{"compound": "CuZnAs", "space_group": "#186", "method": "r²SCAN", "lowest optical-branch frequency at the BZ center (negative for an imaginary mode) [cm^-1]": 36.88}
{"compound": "MgZrIrMn", "space_group": "#216", "method": "r²SCAN", "volume [Å^3/atom]": 17.1}
{"compound": "RbCsIn₂Se₄", "space_group": "#187", "method": "r2SCAN+D3(BJ)+SOC", "remark": "doubtful", "directionally averaged hole effective mass (harmonic mean) [mₑ]": 0.697}
{"compound": "Rb2SCl6", "space_group": "Fm-3m", "method": "r²SCAN", "lowest optical-branch frequency at the BZ center (negative for an imaginary mode) [cm^-1]": 54.15, "one-third of the trace of the high-frequency dielectric tensor": 3.452, "zero-frequency electronic refractive index (directional average)": 1.858, "birefringence (ne − no)": 0.000}
{"compound": "MgBePH", "space_group": "P3m1", "method": "MACE-MPA-0 (machine-learned potential)", "E_f [eV/atom]": -0.34}
{"compound": "TiTaWPt", "space_group": "P4mm", "method": "HSE06", "calculated electronic band gap [eV]": 0.00}
{"compound": "MgGa₂PbN₄", "space_group": "#121", "method": "PBEsol", "directionally averaged hole effective mass (harmonic mean) [mₑ]": 0.218, "G_VRH [GPa]": 69.66, "Young's modulus (Voigt–Reuss–Hill average) [GPa]": 179.9, "stiffness matrix element C11 [GPa]": 189.4, "stiffness matrix element C12 [GPa]": 119.8}
{"compound": "Zn₂In₃AlO₈", "space_group": "#166", "method": "r²SCAN", "E_f [eV/atom]": -1.99}